| compound | case | functional | remark | result |
|---|---|---|---|---|
| free-standing (110) slab of polar orthorhombic (Pca21) HfO2 with 8 cation layers | polar axis ∥ c, biaxial strain ε = +1.5%, uncapped | r2SCAN+rVV10 | this method missed its lab check | Δd_1,2/d_bulk (cation layers counted from the surface, average of both surfaces) -18.8 %; Δd_2,3/d_bulk (cation layers counted from the surface, average of both surfaces) 8.5 %; Δd_3,4/d_bulk (cation layers counted from the surface, average of both surfaces) -6.2 %; Δd_4,5/d_bulk (cation layers counted from the surface, average of both surfaces) 3.8 % |
| substrate-free Hf0.5Zr0.5O2 film 4 cation layers thick, cut parallel to the (001) plane of the tetragonal P42/nmc crystal | hkl for a 3.6 × 3.6 × 5.2 Å cell, Hf/Zr planes alternating, 2 × (O → 2 F) per face per 26 Å² | r2SCAN+rVV10 | not checked against measurements; the film left that phase as it relaxed, and what it became depends on the search | Δd_1,2/d_bulk (cation layers counted from the surface, average of both surfaces) -1.1 %; Δd_2,3/d_bulk (cation layers counted from the surface, average of both surfaces) -2.2 % |
| a free-standing (001) film of 6 cation layers cut from polar orthorhombic (Pca21) ZrO2 | polar axis c, with 3 H2O taken up on each face per 27 Å² cell, faces named by its polarization as cut | r2SCAN+rVV10 | not checked against measurements; the film left that phase as it relaxed, and what it became depends on the search | cation interlayer relaxation Δd_1,2 vs. bulk (counted from the P+ surface) 9.2 %; cation interlayer relaxation Δd_2,3 vs. bulk (counted from the P+ surface) -7.1 %; cation interlayer relaxation Δd_3,4 vs. bulk (counted from the P+ surface) 10.4 %; cation interlayer relaxation Δd_4,5 vs. bulk (counted from the P+ surface) -7.0 %; cation interlayer relaxation Δd_5,6 vs. bulk (counted from the P+ surface) 9.1 % |